First-principles data

Crystal & Space group & Theory & Largest atomic moment [μB] & Magnetisation [T] \\
\hline
FeAlRh2O6 & P-6m2, no. 187 & PBE+U & 3.53 & 0.00 \\